Computed values

We ran r2SCAN+rVV10 on ThCeO4 (P4/mmm, #123) and found that its calculated band gap is 1.97 eV.

We ran r²SCAN on SrLiSF (P4/nmm, #129) and found that its magnetic moment is 0.00 μ_B/atom.

We ran r²SCAN on Pt2SrBa2 (R-3, #148) and found that its calculated band gap is 0.00 eV.

When CaPtF6 (P-31c) is calculated with r2SCAN+rVV10, the mass per unit volume is 5.12 g/cm³, the decomposition energy (negative if stable) is -80 meV atom⁻¹ and the energy of cohesion is 4.31 eV atom⁻¹. As measured, CaPtF6 (LiSbF6 type, R-3) has a density of 4.86 g/cm³ (powder).

We ran r²SCAN on CaGeN2 (I-42d, #122) and found that its mass per unit volume is 4.45 g/cm³ and its energy of cohesion is 4.68 eV atom⁻¹.

When Pd8Ra3 (P-4m2, #115) is calculated with r²SCAN, the magnetic moment is 0.00 μ_B/atom.

We ran GW (G0W0 from r2SCAN) on ScAl3C3 (P63/mmc) (start: r²SCAN) and found that its calculated band gap is 0.98 eV.

When SnPtCaNa (F-43m, #216) is calculated with r²SCAN, the magnetic moment is 0.00 μ_B/atom.

We ran r2SCAN+rVV10 on Be3Ga7AlI16 (P1) and found that its formation energy per atom is -0.46 eV atom⁻¹.

When Sn3CuNb5 (P6_3/mcm, #193) is calculated with r²SCAN, the volume per atom is 18.3 Å³ per atom.

We ran r2SCAN+rVV10 on Zn2(BO3)(OH) (P21) and found that its volume per atom is 11.2 Å³ per atom.

We ran r²SCAN on KLa5H5S4 (R3m) and found that its volume per atom is 20.9 Å³ per atom.